isolated Cu⁰–Bi⁰ atom pair, copper projectile, bismuth target at rest, energies in the laboratory system, classical scattering by the repulsive branch of the lowest state identified
functional: scalar-relativistic r2SCAN
remark: not checked against measurements
nuclear stopping cross-section Sn(E) at E = 130 eV: 221 eV Å²
nuclear stopping cross-section Sn(E) at E = 391 eV: 433 eV Å²
nuclear stopping cross-section Sn(E) at E = 1304 eV: 813 eV Å²
nuclear stopping cross-section Sn(E) at E = 3912 eV: 1350 eV Å²

isolated Ga⁰–W⁰ atom pair, tungsten projectile, gallium target at rest, energies in the laboratory system, classical scattering by the repulsive branch of the lowest state identified
functional: scalar-relativistic r2SCAN
remark: not checked against measurements
nuclear stopping cross-section Sn(E) at E = 364 eV: 651 eV Å²
nuclear stopping cross-section Sn(E) at E = 1091 eV: 1250 eV Å²
nuclear stopping cross-section Sn(E) at E = 3637 eV: 2370 eV Å²
nuclear stopping cross-section Sn(E) at E = 10910 eV: 4020 eV Å²

isolated Kr⁰–Te⁰ atom pair, krypton projectile, tellurium target at rest, energies in the laboratory system, classical scattering by the repulsive branch of the lowest state identified
functional: scalar-relativistic r2SCAN
remark: not checked against measurements
nuclear stopping cross-section Sn(E) at E = 166 eV: 433 eV Å²
nuclear stopping cross-section Sn(E) at E = 497 eV: 795 eV Å²
nuclear stopping cross-section Sn(E) at E = 1657 eV: 1450 eV Å²
nuclear stopping cross-section Sn(E) at E = 4970 eV: 2270 eV Å²

an isolated pair of neutral N and Cu atoms, lowest electronic state found, classical scattering by the repulsive part of the potential, Cu striking N at rest, by laboratory energy
functional: scalar-relativistic r2SCAN
remark: not checked against measurements
nuclear stopping cross-section Sn(E) at E = 554 eV: 329 eV Å²
nuclear stopping cross-section Sn(E) at E = 1661 eV: 563 eV Å²
nuclear stopping cross-section Sn(E) at E = 5537 eV: 929 eV Å²
nuclear stopping cross-section Sn(E) at E = 16610 eV: 1190 eV Å²

an isolated pair of neutral Sb and Te atoms, lowest electronic state found, classical scattering by the repulsive part of the potential, Sb striking Te at rest, by laboratory energy
functional: scalar-relativistic r2SCAN
remark: not checked against measurements
nuclear stopping cross-section Sn(E) at E = 195 eV: 567 eV Å²
nuclear stopping cross-section Sn(E) at E = 586 eV: 1090 eV Å²
nuclear stopping cross-section Sn(E) at E = 1954 eV: 2070 eV Å²
nuclear stopping cross-section Sn(E) at E = 5863 eV: 3320 eV Å²

isolated H⁰–Ti⁰ atom pair, titanium projectile, hydrogen target at rest, energies in the laboratory system, classical scattering by the repulsive branch of the lowest state identified
functional: scalar-relativistic r2SCAN
remark: not checked against measurements
nuclear stopping cross-section Sn(E) at E = 4849 eV: 157 eV Å²
nuclear stopping cross-section Sn(E) at E = 14546 eV: 209 eV Å²
nuclear stopping cross-section Sn(E) at E = 48487 eV: 216 eV Å²
nuclear stopping cross-section Sn(E) at E = 145461 eV: 174 eV Å²

isolated K⁰–Xe⁰ atom pair, potassium projectile, xenon target at rest, energies in the laboratory system, classical scattering by the repulsive branch of the lowest state identified
functional: scalar-relativistic r2SCAN
remark: not checked against measurements
nuclear stopping cross-section Sn(E) at E = 130 eV: 245 eV Å²
nuclear stopping cross-section Sn(E) at E = 389 eV: 418 eV Å²
nuclear stopping cross-section Sn(E) at E = 1298 eV: 674 eV Å²
nuclear stopping cross-section Sn(E) at E = 3893 eV: 987 eV Å²

an isolated pair of neutral H and Fe atoms, lowest electronic state found, classical scattering by the repulsive part of the potential, Fe striking H at rest, by laboratory energy
functional: scalar-relativistic r2SCAN
remark: not checked against measurements
nuclear stopping cross-section Sn(E) at E = 5640 eV: 147 eV Å²
nuclear stopping cross-section Sn(E) at E = 16921 eV: 205 eV Å²
nuclear stopping cross-section Sn(E) at E = 56402 eV: 237 eV Å²
nuclear stopping cross-section Sn(E) at E = 169205 eV: 204 eV Å²

isolated Al⁰–Y⁰ atom pair, yttrium projectile, aluminum target at rest, energies in the laboratory system, classical scattering by the repulsive branch of the lowest state identified
functional: scalar-relativistic r2SCAN
remark: not checked against measurements
nuclear stopping cross-section Sn(E) at E = 430 eV: 597 eV Å²
nuclear stopping cross-section Sn(E) at E = 1289 eV: 996 eV Å²
nuclear stopping cross-section Sn(E) at E = 4295 eV: 1580 eV Å²
nuclear stopping cross-section Sn(E) at E = 12885 eV: 2210 eV Å²

an isolated pair of neutral H and La atoms, lowest electronic state found, classical scattering by the repulsive part of the potential, La striking H at rest, by laboratory energy
functional: scalar-relativistic r2SCAN
remark: not checked against measurements
nuclear stopping cross-section Sn(E) at E = 13880 eV: 268 eV Å²
nuclear stopping cross-section Sn(E) at E = 41641 eV: 368 eV Å²
nuclear stopping cross-section Sn(E) at E = 138803 eV: 444 eV Å²
nuclear stopping cross-section Sn(E) at E = 416409 eV: 439 eV Å²

isolated Pt⁰–Bi⁰ atom pair, platinum projectile, bismuth target at rest, energies in the laboratory system, classical scattering by the repulsive branch of the lowest state identified
functional: scalar-relativistic r2SCAN
remark: not checked against measurements
nuclear stopping cross-section Sn(E) at E = 193 eV: 593 eV Å²
nuclear stopping cross-section Sn(E) at E = 580 eV: 1200 eV Å²
nuclear stopping cross-section Sn(E) at E = 1934 eV: 2360 eV Å²
nuclear stopping cross-section Sn(E) at E = 5801 eV: 4080 eV Å²

isolated O⁰–Pd⁰ atom pair, oxygen projectile, palladium target at rest, energies in the laboratory system, classical scattering by the repulsive branch of the lowest state identified
functional: scalar-relativistic r2SCAN
remark: not checked against measurements
nuclear stopping cross-section Sn(E) at E = 115 eV: 68.4 eV Å²
nuclear stopping cross-section Sn(E) at E = 345 eV: 125 eV Å²
nuclear stopping cross-section Sn(E) at E = 1150 eV: 216 eV Å²
nuclear stopping cross-section Sn(E) at E = 3451 eV: 297 eV Å²

isolated Ni⁰–Ag⁰ atom pair, silver projectile, nickel target at rest, energies in the laboratory system, classical scattering by the repulsive branch of the lowest state identified
functional: scalar-relativistic r2SCAN
remark: not checked against measurements
nuclear stopping cross-section Sn(E) at E = 284 eV: 536 eV Å²
nuclear stopping cross-section Sn(E) at E = 851 eV: 1010 eV Å²
nuclear stopping cross-section Sn(E) at E = 2838 eV: 1840 eV Å²
nuclear stopping cross-section Sn(E) at E = 8513 eV: 3020 eV Å²

isolated Sn⁰–Hf⁰ atom pair, tin projectile, hafnium target at rest, energies in the laboratory system, classical scattering by the repulsive branch of the lowest state identified
functional: scalar-relativistic r2SCAN
remark: not checked against measurements
nuclear stopping cross-section Sn(E) at E = 167 eV: 442 eV Å²
nuclear stopping cross-section Sn(E) at E = 500 eV: 849 eV Å²
nuclear stopping cross-section Sn(E) at E = 1665 eV: 1620 eV Å²
nuclear stopping cross-section Sn(E) at E = 4995 eV: 2740 eV Å²

isolated C⁰–Lu⁰ atom pair, lutetium projectile, carbon target at rest, energies in the laboratory system, classical scattering by the repulsive branch of the lowest state identified
functional: scalar-relativistic r2SCAN
remark: not checked against measurements
nuclear stopping cross-section Sn(E) at E = 1557 eV: 473 eV Å²
nuclear stopping cross-section Sn(E) at E = 4670 eV: 864 eV Å²
nuclear stopping cross-section Sn(E) at E = 15567 eV: 1430 eV Å²
nuclear stopping cross-section Sn(E) at E = 46702 eV: 2020 eV Å²

isolated Ga⁰–Ba⁰ atom pair, gallium projectile, barium target at rest, energies in the laboratory system, classical scattering by the repulsive branch of the lowest state identified
functional: scalar-relativistic r2SCAN
remark: not checked against measurements
nuclear stopping cross-section Sn(E) at E = 151 eV: 331 eV Å²
nuclear stopping cross-section Sn(E) at E = 452 eV: 608 eV Å²
nuclear stopping cross-section Sn(E) at E = 1508 eV: 1130 eV Å²
nuclear stopping cross-section Sn(E) at E = 4523 eV: 1780 eV Å²